{"compound": "Mg2GeSiO6", "space_group": "R3", "system": "R3 order with 12% unlike pairs", "method": "DFT (PBEsol)", "remark": "doubtful: it includes the strain energy of another functional's geometry", "relative energy vs. the R3 ordering with 25% heteroatomic pairs [meV/atom]": 124.0}
{"compound": "ordered In0.5Ga0.5AlO3", "space_group": "R3", "system": "R3 configuration, 62% heteroatomic pairs", "method": "r2SCAN meta-GGA", "relative energy vs. the R3 ordering with 25% heteroatomic pairs [meV/atom]": 9.161}